First-principles data

Crystal & System & Theory & Remark & EA [eV] \\
\hline
Sn$_{3}$S$_{4}$Se$_{2}$ & nanosheet, biaxially strained in plane by +1.5% & GGA-PBE & doubtful & 5.10 \\